Simulation summary

When MgGa₂H₂F₆ [P-3m1] is calculated with r2SCAN+rVV10, the average QTAIM atomic volume of Mg is 4.4 Å³, the average QTAIM atomic volume of Ga is 11.4 Å³, the average QTAIM atomic volume of H is 11.3 Å³ and the average QTAIM atomic volume of F is 16.9 Å³.
We ran r2SCAN on Y₃Rh₇As₄ [C2/m] and found that its average QTAIM atomic volume of Y is 14.0 Å³, its average QTAIM atomic volume of Rh is 17.9 Å³ and its average QTAIM atomic volume of As is 17.1 Å³.